According to DFT-HSE06, RhSn2 (I4/mcm) (-1% biaxial strain in the (001) plane) has an average DOS within approximately ±0.2 eV of the Fermi level of 0.300 states/eV per atom, an E(ε) − E(0) of 3.149 meV atom⁻¹ and a half-trace of the in-plane stress tensor (compression negative) of -2.602 GPa.
According to BEEF-vdW, scandium titanium phosphide (ScTiP2) (R-3m) (pressurized to 5 GPa) has an average DOS within approximately ±0.2 eV of the Fermi level of 0.512 states/eV per atom and a Fermi-surface average of vF of 4.335 10⁵ m/s.
At the DFT (LDA) level, intermetallic V3Ru (Pm-3n) shows an average DOS within approximately ±0.2 eV of the Fermi level of 0.795 states/eV per atom.
At the DFT-r2SCAN level, zirconium tantalum nitride (Zr3TaN) (Pm-3m) (keeping the Ti3TaN lattice) shows an average DOS within approximately ±0.2 eV of the Fermi level of 0.461 states/eV per atom, a direction-averaged ωp of 5.853 eV and a direction-averaged ρλ of 9.394 10⁻¹⁶ Ω m².
According to r²SCAN+SOC, Ca2RhCuGa (Imm2) has an average DOS within approximately ±0.2 eV of the Fermi level of 0.469 states/eV per atom.
According to DFT-r2SCAN, GaB3As3P (P3m1) has an average DOS within approximately ±0.2 eV of the Fermi level of 0.098 states/eV per atom.
At the DFT-r2SCAN level, titanium tantalum phosphide (TiTaP) (Pmmn) (keeping the TiVP lattice) shows an average DOS within approximately ±0.2 eV of the Fermi level of 0.444 states/eV per atom.
According to optB88-vdW, intermetallic MoRu (Pmma) has an average DOS within approximately ±0.2 eV of the Fermi level of 1.266 states/eV per atom and a Fermi-surface average of vF of 3.530 10⁵ m/s.